We ran PBEsol ΔSCF on r²SCAN+rVV10 geometries on a surface Ir atom (bonded to 9 Ir, and to O of the adsorbate; level with the adsorbate-free surface's top heavy atom) beside reacted WOCl4 (split into Cl3OW (on Ir) and Cl (on Ir)) on adsorbate-free Ir (111) facet (areal coverage of 0.98 per square nanometer) (remark: its lab check passed, but had no case like this; other products may be lower) and found that its Ir 4f7/2 binding energy (referenced to the Fermi level, calibrated to one measured line) is 60.72 eV and its Ir 4f7/2 binding energy shift relative to the substrate peak is -0.09 eV.